Simulation summary

Within HSE, osmium on the hafnium site in monoclinic HfO2 [P21/c] (charge +2, spin 1, about C1 symmetry, nucleus: O with 1 Os at 2.09 Å, 3 Hf at 2.22 to 2.30 Å and 2 O at 2.38 to 2.39 Å, 2.09 Å from the atom with the most spin) is found to have a PAW-sphere p spin population of the atom of -0.013 electrons.
Within HSE, Mg on Al's site in theta-Al2O3 [C2/m] (charge 0, spin 1/2, on the Al site with 6 O at a mean 1.93 Å, about C1 symmetry, nucleus: O with 2 Al at 1.72 to 1.73 Å and 1 Mg at 1.96 Å, 2.85 Å from the atom with the most spin) (remark: HSE06, which gave the structure, may spread the hole too far) is found to have a PAW-sphere p spin population of the atom of 0.030 electrons.
Within HSE, zirconium on the aluminum site complexed with a missing aluminum atom in w-AlN (charge +1, spin 3/2, about Cs symmetry, nucleus: N with 3 Al at 1.89 to 1.94 Å and 1 Zr at 2.93 Å, 3.55 Å from the atom with the most spin) (remark: the ground state is unsure) is found to have a PAW-sphere p spin population of the atom of 0.511 electrons.
Germanium on the gallium site complexed with an oxygen interstitial in β-Ga2O3 (charge 0, spin 1/2, on the Ga site with 4 O at a mean 1.84 Å, about C1 symmetry, nucleus: O with 1 Ge at 1.80 Å and 2 Ga at 1.92 to 1.94 Å, 2.47 Å from the atom with the most spin) was studied in HSE (remark: this charge is never the stable one), where its PAW-sphere p spin population of the atom equals 0.023 electrons.